DFT results

Ba8Bi4H2O [I4/mmm] was studied in r2SCAN+rVV10, where its mass per unit volume equals 6.21 g/cc, its formation energy with respect to competing phases equals 6 meV/atom and its E_coh equals 3.73 eV atom⁻¹. Within DFT-r2SCAN, RbInH4 [I4_1/a] is found to have a mass per unit volume of 3.04 g/cc, a formation energy with respect to competing phases of 33 meV/atom and an E_coh of 2.21 eV atom⁻¹. Within DFT-r2SCAN, Fe2MnGe [Fm-3m] is found to have a mass per unit volume of 8.18 g/cc, a formation energy with respect to competing phases of 129 meV/atom, an E_coh of 4.10 eV atom⁻¹ and a density of states at the Fermi level of 0.58 per eV per atom. Within DFT-r2SCAN, MgNiGa [P6_3/mmc] (spin polarization neglected) is found to have a mass per unit volume of 5.86 g/cc, an E_coh of 3.34 eV atom⁻¹ and a density of states at the Fermi level of 0.38 per eV per atom. Within DFT-PBE, HfOsGe [Pnma] is found to have a mass per unit volume of 14.53 g/cc, a formation energy with respect to competing phases of 42 meV/atom, an E_coh of 6.73 eV atom⁻¹ and a density of states at the Fermi level of 0.07 per eV per atom. Ba2Hf2O5Cl2 [I4/mmm] was studied in optB86b-vdW, where its mass per unit volume equals 6.09 g/cc and its formation energy with respect to competing phases equals 126 meV/atom. Ca3N2 [C2/m] was studied in DFT-r2SCAN, where its mass per unit volume equals 2.88 g/cc, its formation energy with respect to competing phases equals 39 meV/atom and its E_coh equals 4.08 eV atom⁻¹. When Ca3N2 (α, Ia-3) is measured, the density is 2.67 g/cm³ (X-ray). CeScPaO6 [Imm2] (spin polarization neglected) was studied in DFT-r2SCAN, where its mass per unit volume equals 7.62 g/cc and its E_coh equals 7.30 eV atom⁻¹. Ca3Au4 [R-3] was studied in DFT-r2SCAN, where its mass per unit volume equals 9.29 g/cc, its E_coh equals 3.67 eV atom⁻¹ and its density of states at the Fermi level equals 0.37 per eV per atom. MnScAlO4 [R3m] was studied in r2SCAN+U+rVV10, where its mass per unit volume equals 4.09 g/cc and its formation energy with respect to competing phases equals 48 meV/atom. Within r2SCAN+U, KBiFe2O5 [P2/c] is found to have a mass per unit volume of 5.39 g/cc and a formation energy with respect to competing phases of -14 meV/atom. LaOs2Ir4B2 [I4/mmm] was studied in DFT-PBE, where its mass per unit volume equals 16.08 g/cc, its formation energy with respect to competing phases equals 138 meV/atom, its E_coh equals 7.29 eV atom⁻¹ and its density of states at the Fermi level equals 0.43 per eV per atom.